[r2SCAN on HSE06 geometries] HfSiO4 (space group I41/amd), P on Si's site next to Y on Hf's site, charge -1, spin 1/2, about C1 symmetry, nucleus: Si with 4 O at 1.62 to 1.63 Å, 5.47 Å from the atom with the most spin (remark: this charge is never the stable one): net spin within the atom's Voronoi cell = 0.001 electrons
[DD-PBE0 on HSE06 geometries] β-Si3N4 (space group P63/m), interstitial Ag, charge -2, spin 1/2, about Cs symmetry, nucleus: Si with 4 N at 1.69 to 1.75 Å, 3.2 Å from the atom with the most spin, mean of 2 alike (remark: this charge is never the stable one): net spin within the atom's Voronoi cell = 0.009 electrons
[PBEsol on HSE06 geometries] Si, lithium interstitial next to gold at a substitutional site, charge +1, spin 3/2, about C3v symmetry, nucleus: Si with 4 Si at 2.34 to 2.35 Å, 6.08 Å from the atom with the most spin, mean of 3 alike (remark: the ground state is unsure): net spin within the atom's Voronoi cell = 0.031 electrons
[PBEsol on HSE06 geometries] zircon-type ZrSiO4, vacancy on the zirconium sublattice, charge -1, spin 1/2, about C1 symmetry, nucleus: Si with 4 O at 1.61 to 1.70 Å, 1.7 Å from the atom with the most spin (remark: this charge is never the stable one; the state is in doubt): net spin within the atom's Voronoi cell = -0.005 electrons
[PBEsol on HSE06 geometries] cubic Y2O3 (space group Ia-3), hafnium incorporated on the yttrium sublattice, charge 0, spin 1/2, on the Y site with 6 O at a mean 2.28 Å, about C1 symmetry, nucleus: Y with 6 O at 2.27 to 2.36 Å, 3.82 Å from the atom with the most spin: net spin within the atom's Voronoi cell = 0.117 electrons
[HSE06 hybrid DFT] monoclinic ZrO2 (space group P21/c), Bi on Zr's site, charge 0, spin 1/2, about C1 symmetry, nucleus: Bi with 7 O at 2.13 to 2.43 Å, part of the defect and with the most spin (remark: this charge is never the stable one): net spin within the atom's Voronoi cell = 0.234 electrons, Ns↑ − Ns↓ in the atom's PAW sphere = 0.262 electrons, p-orbital spin population in the atom's PAW sphere = -0.015 electrons, atomic d spin population ρd (PAW sphere) = -0.002 electrons
[HSE06 hybrid DFT] HfZrO4 (space group Pc), C on O's site next to Y on Zr's site, polar orthorhombic phase, Hf and Zr in alternate (001) planes, charge +2, spin 1/2, on the O site with 2 Hf and 2 Zr at a mean 2.19 Å, about C1 symmetry, nucleus: Hf with 7 O at 2.03 to 2.27 Å, 3.23 Å from the atom with the most spin: net spin within the atom's Voronoi cell = 0.011 electrons, Ns↑ − Ns↓ in the atom's PAW sphere = 0.001 electrons, p-orbital spin population in the atom's PAW sphere = 0.001 electrons, atomic d spin population ρd (PAW sphere) = 0.009 electrons
[r2SCAN on HSE06 geometries] GaP, silicon incorporated on the gallium sublattice next to nitrogen incorporated on the phosphorus sublattice, charge 0, spin 1/2, about Cs symmetry, nucleus: Ga with 4 P at 2.36 to 2.38 Å, 7.37 Å from the atom with the most spin, mean of 2 alike (remark: probably depends on the cell's size): net spin within the atom's Voronoi cell = 0.016 electrons
[r2SCAN on HSE06 geometries] 4H-SiC (space group P63mc), vanadium incorporated on the silicon sublattice next to scandium incorporated on the silicon sublattice, 4H polytype, charge -1, spin 1/2, on the quasi-cubic site of Si and the quasi-cubic site of Si, about C1 symmetry, nucleus: V with 4 C at 1.88 to 2.00 Å, part of the defect and with the most spin: net spin within the atom's Voronoi cell = 0.981 electrons
[r2SCAN on HSE06 geometries] θ-Al2O3, silicon incorporated on the aluminum sublattice next to hafnium incorporated on the aluminum sublattice, charge +1, spin 1/2, on the Al site with 4 O at a mean 1.77 Å and the Al site with 6 O at a mean 1.93 Å, about Cs symmetry, nucleus: Si with 4 O at 1.63 to 1.66 Å, part of the defect, 3.23 Å from the atom with the most spin (remark: this charge is never the stable one): net spin within the atom's Voronoi cell = 0.002 electrons
[HSE06 hybrid DFT] hexagonal GeO2, silicon incorporated on the germanium sublattice next to fluorine incorporated on the oxygen sublattice, charge 0, spin 1/2, about C1 symmetry, nucleus: F with 1 Si at 1.60 Å, part of the defect, 2.54 Å from the atom with the most spin (remark: this charge is never the stable one): net spin within the atom's Voronoi cell = 0.093 electrons, Ns↑ − Ns↓ in the atom's PAW sphere = 0.006 electrons, p-orbital spin population in the atom's PAW sphere = 0.036 electrons
[DD-PBE0 on HSE06 geometries] InP, indium antisite on the phosphorus site, charge +3, spin 1/2, about Cs symmetry, nucleus: In with 3 In at 2.87 to 3.06 Å and 2 P at 3.00 to 3.30 Å, part of the defect and with the most spin (remark: this charge is never the stable one): net spin within the atom's Voronoi cell = 0.259 electrons
[r2SCAN on HSE06 geometries] ferroelectric orthorhombic HfO2, titanium incorporated on the hafnium sublattice next to carbon incorporated on the oxygen sublattice, charge -1, spin 1/2, on the O site with 3 Hf at a mean 2.10 Å, about C1 symmetry, nucleus: Hf with 6 O at 2.03 to 2.29 Å and 1 C at 2.25 Å, 2.25 Å from the atom with the most spin (remark: this charge is never the stable one; the electron may be partly the host's own): net spin within the atom's Voronoi cell = 0.007 electrons
[DD-PBE0 on HSE06 geometries] AlN, zirconium incorporated on the aluminum sublattice next to germanium incorporated on the aluminum sublattice, charge +1, spin 1/2, about Cs symmetry, nucleus: Al with 4 N at 1.85 to 1.90 Å, 3.2 Å from the atom with the most spin, mean of 2 alike (remark: this charge is never the stable one): net spin within the atom's Voronoi cell = 0.005 electrons
[HSE06 hybrid DFT] cassiterite (SnO2), yttrium incorporated on the tin sublattice, charge 0, spin 1/2, about Cs symmetry, nucleus: Sn with 6 O at 2.03 to 2.08 Å, 4.96 Å from the atom with the most spin, mean of 2 alike: net spin within the atom's Voronoi cell = 0.000 electrons
[r2SCAN on HSE06 geometries] diamond-cubic Ge (space group Fd-3m), interstitial Fe, at the measured lattice, charge +1, spin 3/2, about C3v symmetry, nucleus: Ge with 4 Ge at 2.44 to 2.49 Å and 1 Fe at 2.92 Å, 2.92 Å from the atom with the most spin, mean of 3 alike: net spin within the atom's Voronoi cell = -0.021 electrons
[DD-PBE0 on HSE06 geometries] GaAs, hydrogen interstitial next to oxygen incorporated on the arsenic sublattice, charge +1, spin 1/2, about Cs symmetry, nucleus: As with 4 Ga at 2.45 Å, 6.09 Å from the atom with the most spin, mean of 2 alike (remark: this charge is never the stable one): net spin within the atom's Voronoi cell = 0.018 electrons
[PBEsol on HSE06 geometries] alpha-quartz SiO2 (space group P3221), iridium interstitial, charge 0, spin 1/2, about C1 symmetry, nucleus: Si with 4 O at 1.64 to 2.03 Å and 1 Ir at 2.25 Å, 2.25 Å from the atom with the most spin: net spin within the atom's Voronoi cell = -0.011 electrons
[r2SCAN on HSE06 geometries] tetragonal SrTiO3 (space group I4/mcm), chromium incorporated on the titanium sublattice, charge +1, spin 1/2, about C1 symmetry, nucleus: Cr with 6 O at 1.75 to 2.11 Å, part of the defect and with the most spin (remark: some of the distortion may be the host's own): net spin within the atom's Voronoi cell = 1.008 electrons
[r2SCAN on HSE06 geometries] rutile TiO2, vacancy on the oxygen sublattice, charge 0, spin 1, about C1 symmetry, nucleus: Ti with 6 O at 1.98 to 2.05 Å, 7.52 Å from the atom with the most spin: net spin within the atom's Voronoi cell = 0.498 electrons
[r2SCAN on HSE06 geometries] hexagonal La2O3 (space group P-3m1), titanium incorporated on the lanthanum sublattice, charge +2, spin 1/2, about Cs symmetry, nucleus: La with 7 O at 2.31 to 2.69 Å, 2.67 Å from the atom with the most spin: net spin within the atom's Voronoi cell = 0.011 electrons
[r2SCAN on HSE06 geometries] beta-Ga2O3 (space group C2/m), osmium incorporated on the gallium sublattice, charge +1, spin 1, on the Ga site with 6 O at a mean 2.00 Å, about Cs symmetry, nucleus: Os with 6 O at 1.96 to 2.06 Å, part of the defect and with the most spin: net spin within the atom's Voronoi cell = 1.442 electrons
[DD-PBE0 on HSE06 geometries] wurtzite GaN (space group P63mc), Fe on Ga's site next to Mg on Ga's site, charge 0, spin 2, about Cs symmetry, nucleus: Ga with 4 N at 1.91 to 1.98 Å, 3.21 Å from the atom with the most spin, mean of 2 alike: net spin within the atom's Voronoi cell = 0.009 electrons
[r2SCAN on HSE06 geometries] zinc-blende Si0.5Ge0.5, vanadium interstitial, an ordered alloy, charge +2, spin 3/2, about Td symmetry, nucleus: Ge with 4 Si at 2.40 to 2.46 Å and 1 V at 2.82 Å, 2.82 Å from the atom with the most spin, mean of 6 alike: net spin within the atom's Voronoi cell = 0.062 electrons